We ran HSE06 hybrid DFT on trigonal MgO6SnTe in P-31c, no. 163 and found that its computed band gap is 4.11 eV.